Calculated properties

DFT-PBEsol predicts that a single Sn adatom on Cu(100) (remark: the same calculation in r2SCAN+rVV10 missed its lab check on metal adatoms) has an adsorption energy from the free atom (negative if bound) of -4.125 eV. r2SCAN+rVV10 gives an isolated Ga adatom on Ir(100) (remark: this method missed its lab check on metal adatoms) an adsorption energy from the free atom (negative if bound) of -5.150 eV. DFT-PBEsol gives a single Co adatom on Mo(110) with Au in a quarter of its top layer (remark: the same calculation in r2SCAN+rVV10 missed its lab check on metal adatoms; functionals disagree on its spin; the added element's arrangement is assumed) an adsorption energy from the free atom (negative if bound) of -5.180 eV.